Computed values

## an interstitial O2 molecule in amorphous In-Ga-Zn oxide (In:Ga:Zn = 1:2:1), mean over sites beside voids
HISS + transition-state theory with r²SCAN prefactors results
remark: a learned potential made the glass; not checked against measurements; it may sooner change its charge at most sites; a lower hop is often missed; one hop doesn't show how mobile it is
log10 k for the minimum-barrier hop of O₂ to a new site (k in s⁻¹), q = 0, at 100 °C: -15.0
log10 k for the minimum-barrier hop of O₂ to a new site (k in s⁻¹), q = 0, at 250 °C: -7.2
log10 k for the minimum-barrier hop of O₂ to a new site (k in s⁻¹), q = 0, at 400 °C: -2.8

## wet-chemical Ge-Si bond oxidation in SiGe (GeH(SiH₃)₂-SiH₃ cluster) by aqueous H₂O₂ containing HF, 3 additional explicit waters, 1 M preassociated etchant, alternative (not the lowest) path, one-step oxidation
r²SCAN-D4/SMD//B3LYP-D4 results
remark: this method missed its lab check; ωB97M-V's barriers for Ge and SiGe are far above those from measured etch rates
largest free energy barrier at 25 °C measured from the reactants or any preceding minimum: 84.5 kJ mol⁻¹

## TaAs [I4₁md, #109], free-standing 1.17 nm thick (001) film, 8 atomic layers thick, inequivalent surfaces, Ta-terminated top covered by an ordered oxygen overlayer at 8.4 atoms nm⁻²
r²SCAN results
density of states at the Fermi energy per conductor atom: 0.238 states/(eV atom)

## gaseous GeCl3(OH), name: trichloro(hydroxy)germane
binary-encounter-Bethe (BEB) theory on Hartree-Fock orbitals with an ωB97M-V threshold results
remark: this method missed its lab check
maximum of the total ionization cross section σ_ion(E) for electron collisions: 12.8 Å²

## polar orthorhombic (Pca21) HfO₂ with Sc on 6.25% of the cation sites and compensating vacancies on 1.56% of the O sites, (001)-oriented film at -1% epitaxial strain, biaxial, one Hf₃₀Sc₂O₆₃ special quasirandom structure, uniform switching in which polar layers become spacers and vice versa
GGA-PBEsol results
remark: the same calculation in r2SCAN+rVV10 missed its lab check; real films switch at far lower fields
intrinsic Ec from the steepest slope of the path (forward): 14.9 MV/cm
intrinsic coercive field from the maximum slope of the switching path, backward: 13.7 MV/cm

## gaseous GeCl3(hfac), name: trichloro(hexafluoroacetylacetonato)germane
ωB97M-V//ωB97X-D3(BJ) results
contribution of carbon 2p atomic orbitals to the molecular orbital holding the excess electron in the relaxed anion: 66 %
contribution of oxygen 2p atomic orbitals to the molecular orbital holding the excess electron in the relaxed anion: 24 %
contribution of fluorine 2p atomic orbitals to the molecular orbital holding the excess electron in the relaxed anion: 5 %
r.m.s. radius of the attached electron's orbital in the geometry-optimised anion: 1.9 Å

## BaTiO3 [P4mm], tetragonal perovskite structure, in tension along [101], other stresses relaxed
r²SCAN results
remark: in r2SCAN the structure is unstable, or nearly so, even before it's strained
transverse strain ε_[010] under an applied tensile strain of 1%: -0.4 %
transverse strain ε_[010] under an applied tensile strain of 1.38%: -0.5 %
transverse strain ε_[010] under an applied tensile strain of 1.75%: -0.7 %
transverse strain ε_[010] under an applied tensile strain of 2.5%: -1.0 %
transverse strain ε_[010] under an applied tensile strain of 5%: -2.0 %
transverse strain ε_[010] under an applied tensile strain of 7.5%: -3.0 %

## NbN [Fm-3m], in compression along [111], other stresses relaxed
r²SCAN results
remark: in r2SCAN the structure is unstable, or nearly so, even before it's strained
(V − V0)/V0 at 0.8% strain in compression: -0.2 %
(V − V0)/V0 at 2% strain in compression: -0.4 %
(V − V0)/V0 at 4% strain in compression: -1.0 %
(V − V0)/V0 at 6% strain in compression: -1.6 %
(V − V0)/V0 at 8% strain in compression: -2.1 %
(V − V0)/V0 at 10% strain in compression: -2.7 %

## Mo in place of one Ti atom 0.2 Å below the Si/Ti-terminated Ti5Si3(0001) surface
BEEF-vdW on rescaled rev-vdW-DF2 geometries results
remark: the same calculation in rev-vdW-DF2 missed its lab check on pure metals
E_sub (Mo replacing Ti, solid Mo and Ti as references): 0.57 eV
ΔE_seg (this site minus the equivalent site at 5.1 Å depth): -0.12 eV

## dissociative attachment process e + ReBr₅ → Br⁻ + ReBr₄ in the gas phase
CCSD(T)//ωB97X-D3(BJ) results
remark: not checked against measurements
thermochemical onset at 0 K: -1.26 eV

## the aqueous cleavage of the Si-N bond of Si(OSiH3)2(NH2)-NHSiH3 (a cluster model of silicon oxynitride) by HO2⁻ (keeping its O-O bond), 3 further explicit waters, etchant at 1 mol/L, associative path
ωB97M-V/SMD//B3LYP-D4 results
remark: this method missed its lab check; the vibrations don't confirm a saddle
Gibbs free energy of the first transition state (Si-O bond formation) relative to the separated reactants at 25 °C: 33.9 kJ mol⁻¹

## amorphous In-Ga-Zn oxide (In:Ga:Zn = 1:4:1), O atom (bonded to 1 In and 2 Ga; 3.21 Å from the defect) at interstitial H (charge -1; as a hydroxyl; nearest metals Ga at 2.4 Å, Zn at 2.5 Å, Ga at 2.8 Å, In at 2.8 Å and Zn at 3.0 Å)
r²SCAN results
remark: not checked against measurements; a learned potential made the glass; metals trap two of the electrons, and in HSE06 such forms are almost never as stable as charge +1; without the cell's charged background, about 0.2 eV higher per unit of positive charge; with the core hole its sign may differ
initial-state O 1s core-level binding energy shift relative to the O average in the defect-free film: -0.06 eV
O 1s binding energy shift in the initial-state approximation, relative to the same atom without the defect: -0.17 eV

## Al-N bond breaking by H₃PO₄(aq) in AlN modeled as an AlF₂(H₂O)-NHAl(OH)₂(H₂O) cluster, microsolvated by 3 extra waters, 1 mol/L etchant, metal binds the entering ligand first
ωB97M-V/SMD//B3LYP-D4 results
remark: this method missed its lab check; rough, as its top isn't a saddle; the metal has fewer neighbors than in many solids, so may react far more easily than its film; the metal may hold too few waters; ωB97M-V's barriers on metals are below measured ones; forms with a further bridge, which can be much lower, were left out
gas-phase electronic energy component of the Gibbs free energy of activation at 25 °C: 85.4 kJ mol⁻¹
solvation contribution to the Gibbs free energy of activation (implicit solvent, 25 °C): -9.4 kJ mol⁻¹
ΔZPE term of the free-energy barrier ΔG‡ at 25 °C: -14.1 kJ mol⁻¹
finite-temperature enthalpy correction to the Gibbs free energy barrier (without ZPVE) at 25 °C: 3.6 kJ mol⁻¹
entropy term (-TΔS) of the free energy barrier at 25 °C: -9.7 kJ mol⁻¹

## amorphous In-Zn mixed oxide with a molar In-to-Zn ratio of 1:1, Zn atom (bonded to 5 O; to 4 O without the defect; 2.99 Å from the defect) at an O vacancy (charge +2; the missing O was bonded to 3 In and 1 Zn; nearest metals Zn at 1.8 Å, In at 2.5 Å, In at 2.7 Å, In at 2.7 Å and Zn at 3.0 Å)
r²SCAN results
remark: not checked against measurements; a learned potential made the glass; includes a lasting rearrangement of the glass; without the cell's charged background, about 0.2 eV higher per unit of positive charge; with the core hole its sign may differ
initial-state Zn 1s core-level binding energy shift relative to the Zn average in the defect-free film: -0.08 eV
Zn 1s binding energy shift in the initial-state approximation, relative to the same atom without the defect: -0.29 eV

## bare (110)-oriented RuO₂ surface, ordered monolayer of the amine C12H27N (R-NH2 → RNH2*, R = dodecyl), 5.1 molecules/nm², 2 per cell
rev-vdW-DF2 results
remark: this kind of calculation missed its lab check; r2SCAN+rVV10's magnetism here may be an artefact; such changes were mostly too negative; not every molecule is bonded to the surface; without spin, though the layer may be magnetic
change in work function after coating (Δφ): -1.49 eV

## heavily mercury-doped InP (F-43m, 1.2×10²¹ dopant atoms/cm³ on 6.25% of the indium sites), periodic impurity array (q = 0), undoped r2SCAN+rVV10 latt. params., w/o SOC
r²SCAN results
remark: not checked against measurements
number of free holes per dopant atom: 1